First-principles data

## Cs10CrAs14O4I2 (space group P1), (01-2) surface, no spin
r2SCAN+rVV10 results
remark: perhaps lowered by a distortion
surface energy σ: 0.24 J m-2

## Si(CN)F3 (space group R3m)
r2SCAN+D4 results
G: 12 GPa
E: 30 GPa

## TiBN₂ (space group Amm2)
DFT (r2SCAN) results
ΔH_f: -1.58 eV per atom

## IrAlO₃ (space group Pc)
DFT (r2SCAN) results
mass density: 9.10 g/cc
energy relative to competing phases: 97 meV atom⁻¹
atomisation energy per atom: 5.83 eV per atom
total density of states (TDOS) at E_F: 0.25 per eV per atom

## FeCa₃O₅ (space group P6₃/mmc)
DFT (r2SCAN) results
ΔH_f: -2.64 eV per atom

## AlRh₅Sc₂B₂ (space group P4/mbm), compare: elements
DFT (LDA) results
V_0 (LDA): 12.58 A^3/atom
LDA-calculated formation enthalpy ΔH_f at 0 K: -0.988 eV per atom

## SnAlN (space group P3m1)
r2SCAN+rVV10 results
volume: 15.8 A^3/atom

## Mn₂Ca₂As₂PH (space group Cmcm)
DFT (r2SCAN) results
mass density: 3.80 g/cc
energy relative to competing phases: 49 meV atom⁻¹
atomisation energy per atom: 3.63 eV per atom

## Mn2Ru2RhSn (space group P-3m1)
DFT (r2SCAN) results
ΔH_f: -0.27 eV per atom

## monoclinic WO₃ (space group P2₁/c), no spin
r2SCAN+rVV10 results
mass density: 7.50 g/cc
atomisation energy per atom: 6.57 eV per atom
observed: WO3 (P21/c): density = 7.16 g/cm³ (specific gravity), cohesive energy = 2439.8 kJ/mol (standard enthalpy of atomisation at 298 K)

## ZnLaSiSb (space group Cmcm)
r2SCAN+rVV10 results
mass density: 6.44 g/cc
energy relative to competing phases: 99 meV atom⁻¹
atomisation energy per atom: 4.06 eV per atom
total density of states (TDOS) at E_F: 0.35 per eV per atom

## V₂O₃ (space group P2₁/c)
r2SCAN+U results
ΔH_f: -2.47 eV per atom
observed: V2O3 (R-3c): formation enthalpy = -290 kcal/mol, or -2.52 eV/atom (298 K)